interstitial H near the interface of amorphous Al2O3 on SnO(001) (0.0 Å into the SnO from interface 1, bonded to 1 O at charge +1, bonded to 1 Sn at charge -1) was studied in HSE06+D3(BJ) (remark: one site in one model; the H stays a proton, with its electrons on the stack's own atoms; this method missed its lab check), where its 119Sn isotropic hyperfine interaction at the main spin-bearing atom, charge state 0 equals 587.8 MHz.
Within RPBE//r2SCAN+rVV10, the reaction O-H* + O-As(NMe2)2* → (O)2As(NMe2)* + HNMe2 (later ligand exchange; following O-H* + As(NMe2)3 → O-As(NMe2)2* + HNMe2; the grafted As is bonded to one O of the surface) on amorphous SiO2 with 4.1 OH per nm² (1.45 nm² cell) (remark: not checked against measurements; one patch of a glass that a learned potential made) is found to have a reaction energy to the separated products of -0.07 eV, a reaction energy excluding product desorption of 0.11 eV and a desorption energy E_des of the gaseous product of -0.18 eV.
Within DFT-r2SCAN, the (110) surface of BZO (BaZrO₃) (space group Pm3̄m) (cubic perovskite structure, 17.8 Å slab, relaxed in the 1×1 cell, a cut that shares one atomic plane's atoms between the two sides, with O outermost on both sides) (remark: may be a surface state) is found to have an ionization energy from the highest occupied level of 5.93 eV.
One Ar atom in LaAlO₃ in the amorphous state (at one cell's bottleneck, in a ring of 3 Al, 2 La and 5 O atoms, centred 1.95 Å from the nearest atom of the undisturbed glass, closest contact Ar to O 2.56 Å, at the transition state) was studied in r2SCAN+rVV10 (remark: a learned potential made the glass; bonds of the glass change), where its harmonic wavenumber ν̃ of the highest-frequency guest mode in a rigid glass matrix equals 310 1/cm and its 2nd highest guest harmonic frequency in the frozen-host approximation equals 190 1/cm.